[r2SCAN] Mg on Hf's site in a stack of amorphous HfO2 between Ru(0001) electrodes, 2.9 Å from the electrode's outer plane at interface 1, at a site bonded to 5 O + 3 Ru, 10.5×10¹³ per cm² (remark: one site in one model): defect-to-electrode electron transfer (Bader charge analysis) = -0.76, nearest-neighbour distance of the Mg atom (Mg–O) = 2.010 Å, magnesium Bader charge = 1.76 e
[HSE06] interstitial B in a stack of amorphous HfO2 and amorphous SiO2 between TiN(001) electrodes with 1.7 more O per nm², 1.5 Å from the electrode's outer plane at interface 1 (with the amorphous HfO2), 8.6×10¹³ per cm² (remark: one site in one model): defect-to-electrode electron transfer (Bader charge analysis) = 1.72, boron Bader charge = 2.32 e